First-principles data

r2SCAN+rVV10 and r2SCAN run on ScI3 [R-3] finished: vibrational frequency with the highest IR intensity = 184 cm-1, integrated IR intensity (strongest peak) = 783 km/mol, sum of IR intensities = 953 km/mol, highest LO frequency of the IR-active modes = 274 cm-1
r²SCAN run on double half-Heusler Ti2Ni2InSb finished: vibrational frequency with the highest IR intensity = 247 cm-1, integrated IR intensity (strongest peak) = 1510 km/mol, sum of IR intensities = 2768 km/mol, highest LO frequency of the IR-active modes = 286 cm-1
r2SCAN+U and HSE06 run on triclinic FeSc2TiO6 [P1] finished: vibrational frequency with the highest IR intensity = 282 cm-1, integrated IR intensity (strongest peak) = 1477 km/mol, sum of IR intensities = 12325 km/mol, highest LO frequency of the IR-active modes = 768 cm-1
r2SCAN+rVV10 and r2SCAN run on SrSn2Te3 [P-3m1] finished: vibrational frequency with the highest IR intensity = 35 cm-1, integrated IR intensity (strongest peak) = 1379 km/mol, sum of IR intensities = 2765 km/mol, highest LO frequency of the IR-active modes = 161 cm-1
r2SCAN+rVV10 and r2SCAN run on tetragonal SrAl2Cl8 [I41/acd] finished: vibrational frequency with the highest IR intensity = 488 cm-1, integrated IR intensity (strongest peak) = 883 km/mol, sum of IR intensities = 2013 km/mol, highest LO frequency of the IR-active modes = 548 cm-1
r2SCAN and HSE06 run on rhombohedral Mn2InCr3Se8 [R-3m] finished: vibrational frequency with the highest IR intensity = 251 cm-1, integrated IR intensity (strongest peak) = 1203 km/mol, sum of IR intensities = 2429 km/mol, highest LO frequency of the IR-active modes = 281 cm-1
r2SCAN+U and HSE06 run on CaFe2Ti2(PO4)6 [R3] finished: vibrational frequency with the highest IR intensity = 951 cm-1, integrated IR intensity (strongest peak) = 5980 km/mol, sum of IR intensities = 57876 km/mol, highest LO frequency of the IR-active modes = 1205 cm-1
r²SCAN run on BaBi6O4(PO4)4 [P-1] finished: vibrational frequency with the highest IR intensity = 1030 cm-1, integrated IR intensity (strongest peak) = 4767 km/mol, sum of IR intensities = 30933 km/mol, highest LO frequency of the IR-active modes = 1115 cm-1
r2SCAN+U and HSE06 run on monoclinic SrLaFeSnO6 [Pc] finished: vibrational frequency with the highest IR intensity = 252 cm-1, integrated IR intensity (strongest peak) = 923 km/mol, sum of IR intensities = 9328 km/mol, highest LO frequency of the IR-active modes = 705 cm-1
r²SCAN run on monoclinic CaZn3O4 [Cm] finished: vibrational frequency with the highest IR intensity = 344 cm-1, integrated IR intensity (strongest peak) = 954 km/mol, sum of IR intensities = 4221 km/mol, highest LO frequency of the IR-active modes = 591 cm-1
r²SCAN run on hexagonal Li2BaSiO4 [P63cm] finished: vibrational frequency with the highest IR intensity = 895 cm-1, integrated IR intensity (strongest peak) = 1065 km/mol, sum of IR intensities = 4515 km/mol, highest LO frequency of the IR-active modes = 988 cm-1
r²SCAN run on monoclinic ZnTiAs2O6 [Cm] finished: vibrational frequency with the highest IR intensity = 514 cm-1, integrated IR intensity (strongest peak) = 1803 km/mol, sum of IR intensities = 9411 km/mol, highest LO frequency of the IR-active modes = 813 cm-1